When a surface Cu atom (bonded to 9 Cu, and to N of the adsorbate; 0.2 Å above the adsorbate-free surface's top heavy atom; one of 4 alike) beside the adsorbed product of the step Ti(NMe2)3* → Ti(NMe2)2* + NMe2* (earlier: Ti(NMe2)4 dissociates at its bond to NMe2) on bare (111)-oriented copper surface (coverage = 1.14/nm2) is calculated with RPBE ΔSCF on r²SCAN+rVV10 geometries (remark: its lab check passed, but had no case like this; the product may have lower forms), the EB(Cu 2p3/2) (EF = 0, calibrated to one experimental line) is 932.47 eV and the copper 2p3/2 core-electron binding energy shift (ΔCEBE) from the same level in the substrate is -0.34 eV.